DFT-HSE06 run on C30H20Co2N6O8 (P-1) finished: calculated direct band gap = 3.24 eV
r2SCAN shifted to the HSE06 gap run on Rb2LiFeH6 (P-3m1) finished: direct absorption onset at α = 1 μm⁻¹ = 4.40 eV, calculated onset energy in excess of the band gap E_g = 0.89 eV, direct absorption onset at α = 10 μm⁻¹ = 6.65 eV, absorption coefficient at 589 nm from direct transitions = 0.00 per μm, theoretical maximum power conversion efficiency of a 0.5 μm thick solar cell from direct absorption = 0.1 %
DFT-r2SCAN run on La3Ni2Sn7 (Cmmm) finished: reflectivity for light of wavelength 450 nm = 54 %, reflectivity for light of wavelength 550 nm = 52 %, reflectivity for light of wavelength 633 nm = 55 %, reflectivity for light of wavelength 650 nm = 56 %
DFT-r2SCAN run on Ta2NbWCo2 (Fmm2) finished: shortest Co–Co bond length = 2.46 angstrom, shortest Ta–Co distance = 2.57 angstrom, shortest W–Co distance = 2.59 angstrom, shortest Nb–Co distance = 2.60 angstrom
DFT-r2SCAN run on Y4Rh7P6 (Im-3m) finished: imaginary part of the interband dielectric function at 0.5 eV = 30, imaginary part of the interband dielectric function at 0.75 eV = 24, imaginary part of the interband dielectric function at 1 eV = 38, imaginary part of the interband dielectric function at 1.25 eV = 25, imaginary part of the interband dielectric function at 1.5 eV = 27, imaginary part of the interband dielectric function at 2 eV = 20
DFT-r2SCAN run on Y3RhZn2 (Cmmm) finished: compression modulus = 78 GPa
DFT-r2SCAN run on Au5Sb (C2/m) finished: V/N = 18.8 Å3/atom
DFT-r2SCAN run on Cu3SnS4 (P-43m) finished: electric field gradient V_zz at Cu = 0.84 ×10²¹ V/m², η_Q(Cu) = 0.00, magnitude of the Cu quadrupole coupling constant = 4.45 MHz, highest-frequency Cu NQR line = 2.22 MHz, electric field gradient V_zz at Sn = 0.00 ×10²¹ V/m², electric field gradient V_zz at S = 10.8 ×10²¹ V/m²
DFT-r2SCAN run on Y2Cr4Ge3C3 (C2/c) finished: formation energy = -0.32 eV atom⁻¹
DFT-r2SCAN run on BaSrGeO4 (P21/m) finished: elastic constant C11 = 102 GPa, elastic constant C12 = 30.9 GPa, elastic constant C13 = 55.0 GPa, elastic constant C22 = 77.6 GPa, elastic constant C23 = 38.3 GPa, elastic constant C33 = 139 GPa
DFT-HSE06 run on Lu2W3O12 (C2/c) finished: calculated band-gap energy = 5.24 eV
DFT-r2SCAN run on Y6FeAl2 (P-62m) finished: average Bader volume of Y = 20.8 Å³, average Bader volume of Fe = 37.0 Å³, average Bader volume of Al = 40.4 Å³